Calculations on C12H8Br2FeN4 [Pnnm, orthorhombic] with hybrid DFT (HSE06) yield a calculated E_gap of 2.57 eV.
With hybrid DFT (HSE06), we obtain for C32H32N2O4Zn [C2, monoclinic] a calculated E_gap of 2.92 eV.
Calculations on Na4TeO5 [P-1, triclinic] with hybrid DFT (HSE06) yield a calculated E_gap of 4.02 eV.
With hybrid DFT (HSE06), we obtain for CeGdPd2P2 (cerium gadolinium palladium phosphide) [P-3m1, trigonal] a calculated E_gap of 0.00 eV.
With hybrid DFT (HSE06), we obtain for K2Li4SbP [Pmm2, orthorhombic] a calculated E_gap of 1.33 eV.
Calculations on Tl2CaPaTe4 (thallium calcium protactinium telluride) [P2/m, monoclinic] with hybrid DFT (HSE06) yield a calculated E_gap of 1.12 eV.
Calculations on intermetallic BaRhPd2In4 [R-3m, rhombohedral] with DFT (r2SCAN) yield a calculated E_gap of 0.00 eV.
Calculations on intermetallic Nb3Ni6Al2 [Im-3m, cubic] with DFT (r2SCAN) yield a calculated E_gap of 0.00 eV.
Calculations on intermetallic Ta4Fe3Ru [P4/mmm, tetragonal] with DFT (r2SCAN) yield a calculated E_gap of 0.00 eV.
With r2SCAN+U, we obtain for Na2HgNiF6 (sodium mercury nickel fluoride) [P21/c, monoclinic] a calculated E_gap of 2.54 eV.
Calculations on K3La3SnS8 [R-3m] with hybrid DFT (HSE06) yield a calculated E_gap of 1.78 eV.
Calculations on In12Ga4Ir2O15 (indium gallium iridium oxide) [Pnn2, orthorhombic] with hybrid DFT (HSE06) yield a calculated E_gap of 2.39 eV.